Formula  Case  Theory  Remark  Result
clean (100) surface of TiN  reaction SiMe(NMe2)3 → C7H20N3Si* + H* (by C-H scission, with the H going to the surface's N; SiMe(NMe2)3 = tris(dimethylamino)(methyl)silane), A = 1.16 nm² per cell  r2SCAN+rVV10  -  r(H–N) for the bond formed, product structure 1.04 Å
amorphous Si₃N₄, surface groups: 4.3 NH₂/nm² + 4.3 NH/nm²  reaction Ge2H6 → Ge2H5* + H* (with the H going to the surface's N, opening one of the surface's Si-N bonds), A = 1.16 nm² per cell  r2SCAN+rVV10  its edge-sharing tetrahedra may be unusually reactive; one patch of a glass that a learned potential made; the slab has a lower form  r(H–N) for the bond formed, product structure 1.02 Å; r(Ge–Si) for the bond formed, product structure 2.40 Å
a-Si₂N₂O with NH₂, OH and NH surface densities of 1.7, 3.4 and 3.4 nm⁻²  reaction PH3 → PH2* + H* (with the H going to the surface's N or O, opening one of the surface's Si-N bonds), A = 1.18 nm² per cell  r2SCAN+rVV10  its edge-sharing tetrahedra may be unusually reactive; one patch of a glass that a learned potential made; the slab has a lower form  r(H–N) for the bond formed, product structure 1.01 Å; r(P–Si) for the bond formed, product structure 2.26 Å
otherwise clean AlN(11-20)  reaction NH2* → NH* + H* (decomposition of an adsorbed fragment; the group's H moves to a surface N atom that is three or more bonds from its site, and its N atom bonds to a surface Al atom that is two bonds from its site) at two bonded surface atoms (Al-NH2 and N-H), in-plane supercell area of 1.07 nm²  r2SCAN+rVV10  -  d_H–N (newly formed bond, final state) 1.02 Å; d_N–Al (newly formed bond, final state) 1.94 Å